First-principles data

the SnCu2(0001) surface [P6_3/mmc, #194] was studied in r2SCAN+rVV10, where its vacuum work function equals 4.32 eV.
Within DFT (r2SCAN), Ti2ScN3 [C2/m, #12] is found to have an E_form of -2.02 eV atom⁻¹.
Within DFT (r2SCAN), the Al4Ta2C5(0001) surface [R-3m, #166] is found to have a vacuum work function of 3.67 eV.
NaK3S2O6 [P-3m1, #164] (temperature: 300) was studied in Boltzmann equation in PET-MAD, on a structure that the potential relaxed and DFT didn't, where its average κ_L at room temperature (MLIP, BTE) equals 1.21 W/mK, its κ_L along the highest-κ_L direction (BTE, MLIP, 300 K) equals 1.36 W/mK, its lattice contribution to the thermal conductivity at room temperature, minimized over direction (Boltzmann equation, ML interatomic potential) equals 0.92 W/mK, its lattice thermal conductivity anisotropy ratio κ_max/κ_min at room temperature (BTE, machine-learned potential) equals 1.48, its orientation-averaged phonon thermal conductivity at room temperature excluding phonon-isotope scattering (BTE with MLIP force constants) equals 1.22 W/mK and its average phonon linewidth-to-frequency ratio at room temperature from the Boltzmann transport equation with a machine-learned interatomic potential equals 6.03 %.
Within DFT (r2SCAN), Zn2MgSe3 [Imm2, #44] is found to have a mean atomic volume of 23.9 A^3/atom.
Ga4Au3Sr [P4/mmm, #123] was studied in the bands' velocities (r2SCAN, with PBEsol's spin-orbit correction), where its plasma frequency ω_p (r²SCAN, with any spin-orbit correction) equals 5.65 eV.
BeCu2SiTe4 [I-4, #82] (temperature: 300) was studied in Boltzmann equation in r2SCAN, where its r2SCAN BTE lattice thermal conductivity at room temperature, averaged over x, y and z equals 11.18 W/mK, its lattice thermal conductivity along the least conductive direction at room temperature (BTE, r2SCAN) equals 11.09 W/mK, its κ_L anisotropy (max/min) at room temperature from the r²SCAN phonon BTE equals 1.02, its mean relative phonon linewidth at room temperature (BTE, r2SCAN) equals 0.94 % and its off-diagonal fraction κ_OD/κ_L at room temperature (BTE, r2SCAN) equals 0.51 %.
InZn5Ti6 [Immm, #71] was studied in Meep, on r2SCAN, where its WGP ER (λ = 193 nm) equals 20.5 dB and its wire-grid polarizer transmittance at 193 nm equals 35 %.
Within DFT (r2SCAN), Li7Mg2 [P-31m] is found to have a line resistivity at 8 nm linewidth and 300 K (square cross-section, r2SCAN with any spin-orbit coupling correction) of 25.1 uOhm cm, an electron Drude lifetime τ_D at room temperature from r2SCAN, with spin–orbit correction if any of 12.5 fs, a phonon contribution to the resistivity at 77 K from Ziman's formula with the r2SCAN functional and any spin-orbit coupling (SOC) correction of 1.52 uOhm cm, a plasma frequency ω_p (r²SCAN, with any spin-orbit correction) of 5.77 eV, a r2SCAN phonon-limited temperature coefficient of resistivity α at room temperature with any correction for spin-orbit coupling of 0.379 % per K and a r2SCAN electrical resistivity anisotropy ratio (max/min, including any SOC correction) of 1.04.
SrTa2Sb2O9 [I4/mmm] was studied in r2SCAN, without spin-orbit coupling, over all directions, where its conduction-band effective mass equals 0.58 m₀.
Zn4OS3 [P-43m] was studied in hybrid DFT (HSE06), where its E_form equals -1.03 eV atom⁻¹.
YAlGeO5 [Pbam] was studied in DFT (r2SCAN), where its mean atomic volume equals 10.6 A^3/atom.
ThYAs2 [I4_1/amd, #141] was studied in r2SCAN+rVV10, where its E_form equals -1.72 eV atom⁻¹.
Cr3Si-type triniobium aluminide was studied in DFT (LDA), where its mean atomic volume equals 16.6 A^3/atom.
the InVNbC(10-12) surface [P-3m1, #164] was studied in DFT (PBEsol), where its vacuum work function equals 3.80 eV.
LiSnP [R-3m] was studied in Boltzmann equation in r2SCAN, where its off-diagonal fraction κ_OD/κ_L at room temperature (BTE, r2SCAN) equals 3.56 % and its r2SCAN+vdW average phonon linewidth-to-frequency ratio at room temperature equals 2.6 %.
Within strained cells' stresses (r2SCAN+rVV10), TlGaSe3 [P21/c] is found to have a P-wave modulus M as provided to AMSET of 26 GPa.
Sc4TeS2 [R-3m, #166] was studied in r2SCAN+rVV10, where its ratio of the two largest principal plasma energies (smaller/larger) equals 1, its solar absorption efficiency of a flat surface equals 48 %, its daylight transmittance at a film thickness of 10 nm equals 34 %, its −ε_1/ε_2 at 633 nm equals 0.00, its R(633 nm) equals 47 % and its 633 nm reflectivity contrast between light polarizations equals 10 points.
Bi2BaKO6 [I-42m, #121] was studied in DFT (r2SCAN), where its rms group velocity of electrons at the Fermi energy equals 10.93 10⁵ m/s, its ħω_p,a equals 3.81 eV, its b-axis plasma frequency equals 3.81 eV and its ω_p,c equals 3.90 eV.
Within r2SCAN, from the optical spectrum, MnAl2Si [P63/mmc] is found to have a plasma frequency of the conduction electrons of 3.09 eV.
Sc3Se2S2 [C2/m] was studied in r2SCAN+rVV10, where its E_form equals -2.12 eV atom⁻¹.
The (001) surface of Zn3MnS4 [I-42m] was studied in r2SCAN+U, where its γ_surf equals 0.75 J/m2.
Within DFT (r2SCAN), the (101) surface of Sr2BiO4 [Pbam] is found to have a γ_surf of 0.69 J/m2.
Within PET-MAD, by classical dynamics at 300 K, TaLaSi3 [P6_3/mmc, #194] (temperature: 1600) is found to have a coefficient of linear thermal expansion (CLTE) at room temperature from MD simulations using a universal machine-learning potential of 9.4 ppm/°C.